Computed values

compound; symmetry; case; method; result
Si3As2H6; I213; -; r²SCAN; "volumetric mass density 1.48 g/cm3; E_hull (compound itself excluded from the hull) 18 meV/atom; cohesive energy 3.10 eV/atom"
CuZn₂AlSe₄; No. 121; -; r²SCAN; bulk elastic modulus 68 GPa
Ni₂Zn₂Ge(011̄1); No. 164; without spin polarization; r²SCAN; surface energy σ 1.22 J m⁻²
Zr3V2Sn3N; P63/mcm; (10-10) surface, slab: large; learned potential, on a structure that it relaxed and DFT didn't; H adsorption energy from a machine-learned potential (geometry optimized with that potential, not DFT) -0.92 eV